First-principles data

formula  symmetry  case  functional  remark  result  experiment
VCrMo2N4  P-3m1  superlattice with 2/2 periodicity  PBE  doubtful  volume 9.3 Å³ per atom  -
VCrS4  I-4  superlattice with 1/1 periodicity  LDA  doubtful: it includes the strain energy of another functional's geometry  energy of formation -0.47 eV per atom  -
AuNiPdGe  P3m1  -  PBEsol  -  lattice constant a 2.870 Å; lattice constant c 8.213 Å; density 12.32 g/cm³; mean distance to the nearest neighbour 2.521 Å; mean distance from Ge to its 3 nearest neighbours 2.339 Å  -
MnFeCo4Ni2  P3m1  2 + 2 superlattice  r²SCAN  -  net moment 1.80 μB per atom  -
GeS2  Ibam  -  LDA  -  calculated band gap 1.52 eV  GeS2 (phase not stated): band gap = 3.4 eV
HfZrSeTe3  P3m1  superlattice with 1/1 periodicity  PBE+D3(BJ)  -  density of states within about 0.4 eV of the Fermi level 0.298 states/eV per atom  -
ZrS2  -  freestanding sheet, double layer, interlayer rotation 180°, S over a subsurface S site  HSEsol  -  ionization potential 6.92 eV  -
PtSSe  -  freestanding sheet, parallel-stacked bilayer, Se on top of S  PBE+D3(BJ)  doubtful  ionization potential 6.24 eV  -
SnGeS3Se  P3m1  superlattice with 1/1 periodicity  PBE+D3(BJ)  -  volume 21.6 Å³ per atom  -
cubic perovskite MgRbF3  Pm-3m  -  PBE  -  density 3.953 g/cm³; mean distance to the nearest neighbour 2.232 Å; lattice constant a 4.122 Å; mean distance from Rb to its 12 nearest neighbours 2.915 Å  -
PtSeTe  -  freestanding sheet, parallel-stacked bilayer, Te on top of Se  PBE+D3(BJ)  -  lattice constant a 3.848 Å; mean distance to the nearest neighbour 2.596 Å; height between the outermost atoms 9.056 Å; spacing of the two layers' centres 6.328 Å  -
CoNiSi2Ge2  R-3m  superlattice with 2/2 periodicity  MACE-MPA-0 (machine-learned potential)  -  shear modulus (Hill average) 48.97 GPa; Young's modulus (Hill average) 132.1 GPa; elastic constant C11 220.6 GPa; elastic constant C12 111.0 GPa; elastic constant C13 111.5 GPa; elastic constant C33 203.6 GPa  -